DFT results

We ran PBEsol on r2SCAN+rVV10 geometries on a freestanding (-111)-oriented monoclinic ZrO2 (P21/c) thin film with a thickness of 5 cation layers (2 H2O(ads) per side per cell, cell area 44 Å²) (remark: the same calculation in r2SCAN+rVV10 missed its lab check) and found that its surface energy (mean of both faces, relative to the crystal and free H2O at 0 K) is 0.2 J/m² and its energy change from the bare film (per H2O taken up, negative if favorable) is -1.266 eV.